When the gas-phase reaction Mo(cyclo[CH2CHCHCHCHCHCH])(CO)2 + Si(CH3)(OSiH3)3 → Mo(cyclo[CH2CHCHCHCHCHCH])(Si(OSiH3)3)(CH3)(CO)2 (second reactant: a molecular model of a methyl; surface modeled: a low-k organosilicate) is calculated with ωB97M-V//ωB97X-D3(BJ) (remark: not checked against measurements), the H(TS) − H(separated reactants) at 298 K on the singlet (S = 0) surface is 11.4 kJ/mol. When AlH2Cl/Ni2Al3(10-11) (Al-terminated) is calculated with detailed balance with unit sticking on r²SCAN+rVV10//rev-vdW-DF2 (remark: the same calculation in rev-vdW-DF2 missed its lab check on binding energies), the log10 k_des(200 °C) in s⁻¹ is -8.8, the log10 k_des(300 °C) in s⁻¹ is -4.4 and the log10 k_des(400 °C) in s⁻¹ is -1.3. When the etch step (*N)3Si(NH2) + HF(g) + NH3(g) → (*N)3SiF + NH3(g) + NH3(g) (HF replacing NH2, with NH3 as the proton's relay) on amorphous Si3N4 surface terminated with 4.3 NH2 and 4.3 NH per nm² (at the silicon atom originally bound to nitrogen at 1.73, 1.73, 1.79 and 1.79 Å, with the 1.73 Å bond being cleaved, 1.16 nm² slab model) is calculated with transition-state theory on rev-vdW-DF2//r²SCAN+rVV10 (remark: r2SCAN+rVV10 missed its lab check on barriers; a proton is already shared or passed in the adsorbed state; its edge-sharing tetrahedra may be unusually reactive; one patch of a glass that a learned potential made; one site of one small amorphous model; the surface is metastable, as it has a lower form), the log₁₀ of the surface reaction rate constant k (s⁻¹) from the adsorbed state at 25 °C is -5.7, the log₁₀ of the surface reaction rate constant k (s⁻¹) from the adsorbed state at 250 °C is 2.3 and the log₁₀ of the surface reaction rate constant k (s⁻¹) from the adsorbed state at 600 °C is 6.6. When a Zn atom (with a share of the trapped electrons; neighbours O at 1.95, 2.07 and 2.10 Å; nearest metal Ga at 2.43 Å; 1.54 Å from the defect) at an O vacancy (charge 0; the missing O was bonded to 1 Ga and 2 Zn; nearest metals Ga at 1.4 Å, Zn at 1.5 Å, Zn at 1.8 Å, Ga at 3.3 Å and Ga at 3.4 Å) in amorphous gallium-zinc oxide (1:1 Ga:Zn) is calculated with HSE06 ΔSCF on r²SCAN geometries (remark: not checked against measurements; a learned potential made the glass), the Zn 2p core-level shift (CLS) from the mean Zn binding energy in the pristine film is 0.44 eV. We ran B3LYP-D4/C-PCM on the second intermediate in the aqueous cleavage of the Ti-O bond of Ti(OH)3-OTi(OH)3 (a cluster model of TiO2) by HF (no further explicit waters, etchant at 1 mol/L, a path on which the metal first binds the new group; at this point: with the bond whole and a new group other than water on the metal) and found that its r(Ti–O_leaving) is 2.245 Å, its new Ti–F bond length is 1.836 Å and its entering group–reaction centre–leaving group bond angle is 79 degrees. We ran HSE06 ΔSCF on r²SCAN+rVV10 geometries on an O atom (in C2F3O2; bonded to C, and to 2 Y of the surface) of the adsorbed product of the step OH* + CF3COOH → O2CCF3* + H2O on bixbyite-phase Y2O3(111) after hydroxylation, with 3.1 OH/nm² in bridging positions (surface concentration Γ = 0.52 nm⁻²) (remark: its lab check passed, but had no case like this; the product may have lower forms) and found that its E_B(O 1s) (adsorbate-free surface E_vac = 0, calibrated to one experimental line) is 536.64 eV and its E_B(O 1s) − E_B(substrate O 1s) is 3.83 eV. When an O atom (bonded to 2 In and 1 Ga; 2.79 Å from the defect) at interstitial H (charge -1; as H on metal; nearest metals Ga at 1.6 Å, In at 1.9 Å, Ga at 2.9 Å, Ga at 3.3 Å and In at 3.6 Å) in amorphous indium-gallium oxide (1:2 In:Ga) is calculated with DFT-r2SCAN (remark: such values missed their lab check; a learned potential made the glass; usually not the lowest form at this charge), the electric quadrupole coupling constant C_Q of the O-17 nucleus is 6.13 MHz and the η_Q is 0.38. When the transition state of the gas-phase protolysis Hf(N(CH3)2)3Cp + N2H4 → Hf(N(CH3)2)2(NH2NH)Cp + HN(CH3)2 (on the S = 0 spin surface) is calculated with ωB97X-D3(BJ), the magnitude of ν_imag is 951 cm⁻¹ and the net Hirshfeld charge on the first reactant moiety is -0.16 e. When an O atom (bonded to 2 Ga and 1 Zn at 1.84 to 1.93 Å) in amorphous gallium-zinc oxide (2:1 Ga:Zn) (melt-quench model no. 5, without defects) is calculated with LAK on r²SCAN geometries (remark: such values missed their lab check; a learned potential made the glass), the electric quadrupole coupling constant C_Q of the O-17 nucleus is 4.01 MHz. When interstitial C next to a vacancy of Si in PdSi in Pnma is calculated with r²SCAN + defect scattering theory (remark: not checked against measurements; another form may be the real one; only metastable, as the same atoms are lower as a pair), the direction-averaged residual resistivity per atomic percent in the dilute limit is 35.4 μΩ cm per at.%, the specific residual resistivity along the a axis (dilute limit) is 26.6 μΩ cm per at.%, the dilute-limit defect resistivity per at.% for current along b is 34.3 μΩ cm per at.% and the Δρ_0,c per at.% in the dilute limit is 45.4 μΩ cm per at.%. We ran HISS + transition-state theory with a kT/h prefactor on V_O near the Si4O5N2/Si(001) interface (1.3 Å into the Si from interface 2, total charge +1, reaction: Si-H-Si → Si-Si + H on a nearby anion) (remark: one path at one site in one model; not checked against measurements) and found that its order of magnitude, log10(k/s⁻¹), of the forward rate with zero-point vibrational energy correction at 125 °C is -5.8 and its order of magnitude, log10(k/s⁻¹), of the forward rate with zero-point vibrational energy correction at 400 °C is 2.1. We ran HSE06 on r²SCAN geometries on Na_i at the ⟨c⟩ screw threading dislocation core in hexagonal zinc(II) oxide in #186 (pure screw, b = [0001] along its own line, minimum-energy core found, single defect in a cell 10.4 Å long along the line) (remark: the same calculation in r2SCAN missed its lab check in Si; the core shifts or is rebuilt, so it depends on the defects' spacing) and found that its defect–dislocation interaction energy, attraction counted as positive, Fermi energy 0.39 eV above the valence band edge is 2.02 eV and its defect–dislocation interaction energy, attraction counted as positive, Fermi energy 2.42 eV above the valence band edge is 2.02 eV.